1. V3SnN (Pm-3m): LDA frequency of the lowest Γ-point optical mode (negative values denote imaginary frequencies) 179.3 cm^-1
2. orthorhombic Al₅PAsSb₃ (Imm2), at 1 GPa: r2SCAN frequency of the lowest Γ-point optical mode (negative values denote imaginary frequencies) 57.47 cm^-1
3. AgTaO3 (C2/m): PBEsol frequency of the lowest Γ-point optical mode (negative values denote imaginary frequencies) 38.83 cm^-1, average ε_∞ 5.163, long-wavelength index of refraction (isotropic average) 2.272
4. hexagonal Al₃AsSb₂ (P6₃mc): PET-OMat-S (machine-learned potential) frequency of the lowest Γ-point optical mode (negative values denote imaginary frequencies) 34.37 cm^-1, Tr(κ_L)/3 at 300 K 23.95 W/m·K, κ_L (⊥ c, 300 K) 26.22 W/m·K, lattice thermal conductivity in the c direction at 300 K 19.40 W/m·K, directionally averaged lattice thermal conductivity at 300 K without isotope scattering 24.30 W/m·K
5. rhombohedral CaMgBiCl (R3̄m): PBEsol+D3 frequency of the lowest Γ-point optical mode (negative values denote imaginary frequencies) 47.48 cm^-1
6. ilmenite-type ZnSnO3 (R-3): r2SCAN frequency of the lowest Γ-point optical mode (negative values denote imaginary frequencies) 118.3 cm^-1
7. tetragonal FrRb₂TaO₄ (I4̄2m), on the lattice of FrK2TaO4: HSE06 frequency of the lowest Γ-point optical mode (negative values denote imaginary frequencies) -44.02 cm^-1
8. rhombohedral Ge₃Si₅ (R3m), +0.8% uniaxial strain along [0001]: HSE06 frequency of the lowest Γ-point optical mode (negative values denote imaginary frequencies) 65.26 cm^-1
9. Sr2CAs2ClBr (Cm): r2SCAN frequency of the lowest Γ-point optical mode (negative values denote imaginary frequencies) 37.23 cm^-1
10. LaAgCdSb2 (P3m1), at 1 GPa: r2SCAN frequency of the lowest Γ-point optical mode (negative values denote imaginary frequencies) 43.78 cm^-1
11. VNi (P21/m), -1.6% uniaxial strain along [010]: HSE06 frequency of the lowest Γ-point optical mode (negative values denote imaginary frequencies) 130.0 cm^-1
12. trigonal BAl₃P₃As (P3m1): GFN1-xTB (tight binding) frequency of the lowest Γ-point optical mode (negative values denote imaginary frequencies) 55.55 cm^-1
13. orthorhombic Mg₂Zn₂STe₃ (Pmm2), +3% uniaxial strain along [100], other dimensions held: r2SCAN frequency of the lowest Γ-point optical mode (negative values denote imaginary frequencies) 47.80 cm^-1, average ε_∞ 5.975, long-wavelength index of refraction (isotropic average) 2.444
14. CdI2-type SiS2 (P-3m1), -0.5% uniaxial strain along [11-20]: optB88-vdW frequency of the lowest Γ-point optical mode (negative values denote imaginary frequencies) 224.9 cm^-1
15. Fe6ZnGe (P4/mmm), -0.8% biaxial strain in the (001) plane: SevenNet-0 (machine-learned potential) frequency of the lowest Γ-point optical mode (negative values denote imaginary frequencies) 81.33 cm^-1
16. rhombohedral K₂CdGeCl₆ (R3): r2SCAN frequency of the lowest Γ-point optical mode (negative values denote imaginary frequencies) 16.48 cm^-1